First-principles data

According to DFT (r2SCAN), trigonal Mg₆PdAg₂ [P3̄m1] has a (ρλ)_max (worst transport axis) of 11.8 ×10⁻¹⁶ Ω m².